Simulation summary

Formula	Space group	Functional	Remark	Result	lab value
Fe3Al2B2	Cmmm, orthorhombic	DFT-r2SCAN	-	density 5.77 g/cc; E_compound − E_competing phases 29 meV/atom; E_coh per atom 5.06 eV/atom; density of states at the Fermi level 0.34 per eV per atom	-
Sc4Ti3WN8	Pmmn, orthorhombic	DFT-r2SCAN	-	E_form -1.89 eV/atom	-
Al2SnSi2O8	P-3, trigonal	DFT-r2SCAN	-	density 3.35 g/cc; E_compound − E_competing phases 62 meV/atom; E_coh per atom 6.09 eV/atom	-
HfNi3	P63/mmc, hexagonal	DFT-r2SCAN	-	incompressibility 200 GPa	-
LiBaLaWO6	R3, rhombohedral	DFT-r2SCAN	-	density 7.19 g/cc; E_compound − E_competing phases 26 meV/atom; E_coh per atom 6.23 eV/atom	-
HfSnS3	P21/m, monoclinic	r2SCAN+rVV10	-	density 5.32 g/cc; E_compound − E_competing phases 41 meV/atom; E_coh per atom 5.14 eV/atom	HfSnS3 (orthorhombic, Pnma): density 5.578 g/cm³ (calculated from X-ray cell)
RhV26N27	P-6m2, hexagonal	DFT-r2SCAN	the magnetic order is undecided	maximum local magnetic moment 0.67 μB; magnetization 0.04 T; abs(P(EF)) 7 %	-
Cu6Al19Se32	P-4, tetragonal	DFT-r2SCAN	the magnetic order is undecided	maximum local magnetic moment 0.10 μB; magnetization 0.01 T; abs(P(EF)) 70 %	-